An isolated sheet of S1 Se7 Sn2 Ta2 was studied in PBE, where its electronic DOS in a window of about ±0.4 eV centered on the Fermi energy equals 0.333 states/eV per atom.
Within r2SCAN, a neutral Sb antisite on the Ga site (7-fold site) in Au1 Ga8 Sb1 (space group C2) (30 atoms per supercell, pure elements as reference) (remark: doubtful: it includes the strain energy of another functional's geometry) is found to have an E_form of 0.09 eV.